Calculated properties

According to SOGGA, S1 Se2 Te2 Zn5(010) surface (space group Cm) (6.1 Å film) (remark: doubtful: it includes the strain energy of another functional's geometry) has a surface energy γ of 0.39 J/m².
According to DFT-LDA, the (010) surface of tungsten diarsenide (WAs2) (space group C2/m) (4.9 Å film) (remark: doubtful: it includes the strain energy of another functional's geometry) has a surface energy γ of 1.81 J/m².
According to GGA-PBEsol, Ag2 Se3 Sn1(010) surface (space group Imm2) (12.6 Å film) has a surface energy γ of 0.22 J/m².
At the MACE-MPA-0 (machine-learned potential) level, Fe2 Ga3(0001) surface (space group P-3m1) (19.5 Å film) shows a surface energy γ of 1.30 J/m².